* gas-phase reaction Si(CH3)3(N(CH3)2) + SiH(OSiH3)3 → SiH(CH3)3 + Si(OSiH3)3(N(CH3)2), second reactant: a molecular model of a hydride; surface modeled: silica: PW6B95-D3(BJ)//ωB97X-D3(BJ) (remark: not checked against measurements) H(TS) − H(separated reactants) at 298 K on the singlet (S = 0) surface 88.6 kJ/mol
* gas-phase ligand exchange Mo(CH2CHCH2)Cp(CO)2 + AlH3 → MoHCp(CO)2 + AlH2(CH2CHCH2): ωB97X-D3(BJ) r(Mo–H) for the bond formed in the first product 1.67 Å, BO_Mayer(Mo–H) of the new bond in product 1 0.80, q_Mo (Hirshfeld, product 1) 0.36 e, new Al–C bond length in the second product 2.01 Å, Mayer bond order of the second product's new aluminum–carbon bond 1.56, Hirshfeld atomic charge of Al in the second reaction product 0.39 e